At the HSE06+D3 level, cubic ordered InAs0.875P0.125 [No. 216] shows a net spin moment of 0.00 μB/atom. According to HSE06+D3, triclinic PrSc15In16S48 [No. 1] (remark: 4f levels left out) has a computed band gap of 2.62 eV.